Computed values

Compound & System & Method & Remark & Result \\
\hline
Si-Si oxidation in the SiH2(OH)-SiH3 silicon cluster model by H2SO5(aq) & stepwise oxidation by 1 molar preassociated etchant with 3 added explicit waters & ωB97M-V/SMD//B3LYP-D4 & this method missed its lab check & effective activation Gibbs energy at 25 °C (maximum rise above the lowest preceding minimum, reactants included) 86.8 kJ/mol; log10(k_Eyring/s⁻¹) per bond at 25 °C with 1 mol/L pre-associated etchant -2.4 \\
Si-O bond scission in SiF3-OZr(OH)3 (Zr silicate cluster model) by aqueous F⁻ & associative pathway, 3 additional explicit waters, etchant concentration 1 mol/L & ωB97M-V/SMD//B3LYP-D4 & this method missed its lab check; the metal has fewer neighbors than in many solids, so may react far more easily than its film; the metal may hold too few waters; forms with a further bridge, which can be much lower, were left out & effective activation Gibbs energy at 25 °C (maximum rise above the lowest preceding minimum, reactants included) 38.7 kJ/mol; log₁₀(k_TST/s⁻¹) per bond (25 °C, [etchant] = 1 M) 6.0 \\
Si-Br cleavage reaction between the OH⁻ anion and halogen-etched silicon in aqueous media (cluster model: Si(SiH3)3-Br) & 4 extra explicit H2O, [etchant] = 1 M, direct route, no adduct & LC-ωPBE-D3(BJ)/SMD//B3LYP-D4 & this method missed its lab check; rough, as its top isn't a saddle & effective activation Gibbs energy at 25 °C (maximum rise above the lowest preceding minimum, reactants included) 34.0 kJ/mol; log₁₀(k_TST/s⁻¹) per bond (25 °C, [etchant] = 1 M) 6.8 \\
Si–N bond cleavage in Si(NH2)(OH)2-NH2 (silicon nitride cluster model) via acid hydrolysis with aqueous H3O⁺ & explicit solvation by 3 further H2O, 1 mol/L etchant, second pathway other than the lowest identified, proceeding associatively & ωB97M-V/C-PCM//B3LYP-D4 & this method missed its lab check; ωB97M-V's Si-N barriers are far below those from measured etch rates & effective activation Gibbs energy at 25 °C (maximum rise above the lowest preceding minimum, reactants included) 27.5 kJ/mol \\
the aqueous oxidation of the Si-Si bond of Si(SiH3)(OH)2-SiH3 (a cluster model of silicon) by HOCl & 3 further explicit waters, etchant at 1 mol/L, an alternative to the lowest path found, multistep oxidation & DLPNO-CCSD(T)/CBS//B3LYP-D4 plus ωB97M-V/SMD solvation & this method missed its lab check; only the oxidant's O transfer was searched, and its Cl transfer may be much faster & effective activation Gibbs energy at 25 °C (maximum rise above the lowest preceding minimum, reactants included) 88.9 kJ/mol \\
Si(OH)F2–OSiH3 + H2O (aqueous Si–O cleavage, SiO2 cluster model) & A-type (associative) path, +1 explicit H2O, neat water & ωB97M-V/C-PCM//B3LYP-D4 & this method missed its lab check & effective activation Gibbs energy at 25 °C (maximum rise above the lowest preceding minimum, reactants included) 79.1 kJ/mol; log10 k (Eyring, per bond, k in s⁻¹, 25 °C, pure water) -1.1 \\
aqueous cleavage of the Si-O bond of Si(OH)3-OC2H5 (a cluster model of deposited SiO2) by water & pure water, 3 explicit water molecules added, via the associative pathway & PBE0-D3(BJ)/SMD//B3LYP-D4 & this method missed its lab check & effective activation Gibbs energy at 25 °C (maximum rise above the lowest preceding minimum, reactants included) 89.7 kJ/mol; log10 k (Eyring, per bond, k in s⁻¹, 25 °C, pure water) -2.9 \\
wet-chemical oxidation of the Ge-Ge bond in the germanium model cluster Ge(GeH3)2(OH)-GeH3 by aqueous H2O2 containing HF & stepwise oxidation by 1 molar preassociated etchant with 3 added explicit waters & ωB97M-V/C-PCM//B3LYP-D4 & this method missed its lab check; ωB97M-V's barriers for Ge and SiGe are far above those from measured etch rates & effective activation Gibbs energy at 25 °C (maximum rise above the lowest preceding minimum, reactants included) 148.8 kJ/mol; log10(k_Eyring/s⁻¹) per bond at 25 °C with 1 mol/L pre-associated etchant -13.3 \\
HF2⁻-induced Si–Si cleavage of SiF3-SiH2F in water (cluster model for Si) & 3 additional explicit H₂O, etchant at 1 mol L⁻¹, alternative pathway (associative) rather than the lowest found & PBE0-D3(BJ)/SMD//B3LYP-D4 & this method missed its lab check & effective activation Gibbs energy at 25 °C (maximum rise above the lowest preceding minimum, reactants included) 70.9 kJ/mol \\
Si-H bond oxidation by H2O2 with HF in aqueous solution, SiH2(GeH3)-H cluster model of SiGe & 3 extra explicit water molecules, etchant 1 M with components pre-complexed, non-lowest alternative, concerted one-step oxidation & LC-ωPBE-D3(BJ)/SMD//B3LYP-D4 & this method missed its lab check & effective activation Gibbs energy at 25 °C (maximum rise above the lowest preceding minimum, reactants included) 183.3 kJ/mol \\
Ge–H bond cleavage in the germanium cluster model GeH2(GeH3)-H by NH2O⁻ in aqueous solution & associative pathway, 3 additional explicit waters, etchant concentration 1 mol/L & r2SCAN-D4/SMD//B3LYP-D4 & this method missed its lab check; ωB97M-V's barriers for Ge and SiGe are far above those from measured etch rates & effective activation Gibbs energy at 25 °C (maximum rise above the lowest preceding minimum, reactants included) 121.1 kJ/mol; log₁₀(k_TST/s⁻¹) per bond (25 °C, [etchant] = 1 M) -8.4 \\
aqueous cleavage of the Si-O bond of Si(OSi(OH)3)(OH)2-OSi(OH)3 (a cluster model of SiO2) by water (helped by H3PO4) & associative pathway, 3 additional explicit waters, etchant concentration 1 mol/L & PBE0-D3(BJ)/SMD//B3LYP-D4 & this method missed its lab check & effective activation Gibbs energy at 25 °C (maximum rise above the lowest preceding minimum, reactants included) 74.1 kJ/mol; log₁₀(k_TST/s⁻¹) per bond (25 °C, [etchant] = 1 M) -0.2 \\
InF2(H2O)–NHIn(OH)2(H2O) + H2O (aqueous In–N cleavage, InN cluster model) & extra explicit H2O: 3, medium: pure water, reaction: hydrolysis & PBE0-D3(BJ)/SMD//B3LYP-D4 & this method missed its lab check; the metal has fewer neighbors than in many solids, so may react far more easily than its film; the metal may hold too few waters; ωB97M-V's barriers on metals are below measured ones; forms with a further bridge, which can be much lower, were left out & effective activation Gibbs energy at 25 °C (maximum rise above the lowest preceding minimum, reactants included) 62.5 kJ/mol; log10 k (Eyring, per bond, k in s⁻¹, 25 °C, pure water) 1.8 \\
wet-etch step in which H3PO4 in water breaks the Mo-O bond of the MoO3 cluster model MoO2(OH)-OMoO2OH & 1 M etchant, 2 more waters treated explicitly, bond from the metal to the incoming group forms first & ωB97M-V/C-PCM//B3LYP-D4 & this method missed its lab check; a lower path may exist; the metal has fewer neighbors than in many solids, so may react far more easily than its film; the metal may hold too few waters; ωB97M-V's barriers on metals are below measured ones; forms with a further bridge, which can be much lower, were left out & effective activation Gibbs energy at 25 °C (maximum rise above the lowest preceding minimum, reactants included) 56.2 kJ/mol; log₁₀(k_TST/s⁻¹) per bond (25 °C, [etchant] = 1 M) 2.9 \\
rupture of the silicon–oxygen bond of the low-k organosilicate model compound Si(CH3)(OH)2-OSiH3 by HF in an aqueous medium & associative pathway, 6 additional explicit waters, etchant concentration 1 mol/L & ωB97M-V/SMD//B3LYP-D4 & this method missed its lab check & effective activation Gibbs energy at 25 °C (maximum rise above the lowest preceding minimum, reactants included) 62.3 kJ/mol; log₁₀(k_TST/s⁻¹) per bond (25 °C, [etchant] = 1 M) 1.9; dilute-limit log k at 25 °C (k = second-order Eyring rate constant per bond in M⁻¹ s⁻¹) 1.9 \\
the aqueous cleavage of the Ge-Si bond of Ge(OH)2-Si on an edge of a ten-atom cage cut from silicon and capped with H, as on a (100) face, with Si elsewhere (a cluster model of SiGe) by water & 3 further explicit waters, in pure water, an alternative to the lowest path found, associative path & r2SCAN-D4/SMD//B3LYP-D4 & this method missed its lab check; ωB97M-V's barriers for Ge and SiGe are far above those from measured etch rates & effective activation Gibbs energy at 25 °C (maximum rise above the lowest preceding minimum, reactants included) 125.5 kJ/mol \\